DFT results

0.5 ML O(3-fold hollow)/Mo(110)-(2×1), C atom (in C2H6Al; bonded to 3 H and Al; one of 2 alike) of reacted AlMe3 (split into C2H6Al (on O) and CH3 (on Mo)), coverage 0.89 per nm² by RPBE ΔSCF on r2SCAN+rVV10 geometries (remark: not checked against measurements; other products may be lower) -> core-level C 1s binding-energy shift (relative to C bonded to 3 H and Al in gaseous AlMe3, after adding the adsorbate-free surface's work function) -1.18 eV
4H-SiC (P63mc), S on C's site, 4H polytype, charge 0, on the C site with 4 Si at 1.88 to 1.90 Å, atom: C with 4 Si at 1.84 to 1.90 Å, 3.2 Å from the defect by HSE06 ΔSCF on r2SCAN geometries (remark: such values missed their lab check) -> core-level C 1s binding-energy shift (relative to the same site in the perfect crystal) 0.31 eV, core-level C 1s binding-energy shift (relative to the mean over C's sites in the perfect crystal) 0.29 eV